monoclinic LuMoO<sub>4</sub>I (C2/m) was studied in HSE06, where its mean distance between the iodine site and the 2 closest atoms equals 3.092 Å.